r2SCAN run on Ti5Si3 [P63/mcm], Ti self-interstitial (Ti(i)) (remark: this method missed its lab check on diffusion in compounds; its lowest form is Ti on Si's site plus Si interstitial; a lower path may exist; uses lower magnetic states in which it wasn't relaxed) finished: Em in the basal plane = 2.71 eV, basal-plane diffusion activation energy Q, E_f + Em, stoichiometric composition at 300 °C = 5.45 eV, Em (⊥ c) from the lowest metastable minimum on the path = 2.50 eV
RPBE on r2SCAN geometries run on NiAl [Pm-3m], vacancy-mediated migration of Ag, substitutional on the Al site, paired with V_Al (remark: not checked against measurements; activation energies built on it missed their lab check) finished: 3D migration barrier = 1.96 eV, highest saddle-point energy for solute jumps, relative to the most stable solute–vacancy pair = 1.96 eV
r2SCAN run on Si2N2O [Cmc21], Al migration by the interstitial mechanism, path: the lowest for long-range travel along one line, charge +1 (remark: not checked against measurements) finished: migration energy ΔEm = 0.72 eV, migration volume ΔVm = ∂Em/∂P = -0.2 Å3, strain derivative of the migration barrier for biaxial strain in the (001) plane (tensile positive) = -50 meV/%, strain coefficient of the migration energy under uniaxial tension along [100] = 9 meV/%
r2SCAN run on Ta4N3 [I4/mmm], vacancy-mediated migration of Mo, atomically ordered alloy, impurity substituting for tantalum and paired with a vacant tantalum site (remark: not checked against measurements; activation energies built on it missed their lab check) finished: Em in the (001) plane = 4.67 eV, Em (3D), upper bound = 5.00 eV, highest saddle-point energy for solute jumps, relative to the most stable solute–vacancy pair = 3.22 eV
optB86b-vdW on r2SCAN geometries run on Ti2AlC [P63/mmc], vacancy-mediated migration of Ru, substitutional on the Al site, paired with V_Al (remark: not checked against measurements; a lower path may be missing; activation energies built on it missed their lab check) finished: Em in the (001) plane = 0.83 eV, highest saddle-point energy for solute jumps, relative to the most stable solute–vacancy pair = 0.40 eV
r2SCAN run on ScSi [Cmcm], Sc self-interstitial (Sc(i)) (remark: this method missed its lab check on diffusion in compounds; uses lower magnetic states in which it wasn't relaxed) finished: a-axis diffusion barrier = 0.82 eV, total activation enthalpy of diffusion along [100], ΔHf + ΔHm, at stoichiometry and 300 °C = 6.59 eV, migration barrier along b = 1.72 eV, Qb (formation plus migration), stoichiometric composition at 300 °C = 7.48 eV, migration energy along the c axis = 0.88 eV, c-axis diffusion activation energy Q, E_f + Em, stoichiometric composition at 300 °C = 6.64 eV
r2SCAN run on Al5W [P6322], W self-interstitial (W(i)) (remark: this method missed its lab check on diffusion in compounds; its lowest form is W on Al's site plus Al interstitial; a lower path may exist; may depend on the cell's size) finished: Em in the basal plane = 1.27 eV, basal-plane diffusion activation energy Q, E_f + Em, stoichiometric composition at 300 °C = 7.52 eV, saddle-point energy relative to the unreconstructed defect, in the basal plane = 0.40 eV, migration energy along the c axis = 1.34 eV, c-axis diffusion activation energy Q, E_f + Em, stoichiometric composition at 300 °C = 7.59 eV, c-direction migration barrier Em (reference: lowest metastable intermediate on the path) = 1.02 eV
r2SCAN run on bcc Nb, V(Nb)-mediated Ge(Nb) diffusion, path: the lowest for long-range travel (remark: an unconfirmed saddle) finished: migration energy ΔEm = 0.76 eV
r2SCAN run on diffusion of the Si vacancy along the coincidence interface of Si-terminated NiSi2(111) with Ti-terminated TiN(111), 7:12 coincidence cell, rotation angle 10.9°, TiN strained by -2.8% and -2.8% (remark: this method missed its lab check; an idealized interface) finished: migration barrier Em, [-101] direction = 1.55 eV, migration barrier Em, [1-21] direction = 1.55 eV, migration barrier along the easiest direction, referenced to bulk = 0.17 eV, migration barrier in the easiest direction minus the bulk's, plus the segregation energy = 0.29 eV
HSE06 run on diamond-cubic Ge, interstitial Ga (Ga(i)) diffusion, path: the lowest for long-range travel, charge +1 finished: migration energy ΔEm = 1.20 eV
PBEsol run on the Si adatom on Si/Ti-terminated FeB-type TiSi(110), ideal cut (remark: the same calculation in r2SCAN missed its lab check on pure metals' adatoms; another, rearranged cut of this plane is lower; this ideal face wouldn't be stable in equilibrium) finished: hopping barrier along [001] = 1.40 eV, hopping barrier across [001] = 1.62 eV
PBEsol run on Zr3Al [Pm-3m], complex of one Al atom on an Zr site and one Zr vacancy (remark: the same calculation in r2SCAN missed its lab check on diffusion in compounds) finished: migration energy ΔEm = 1.02 eV, activation energy for diffusion (formation + migration), stoichiometric crystal at 300 °C = 3.96 eV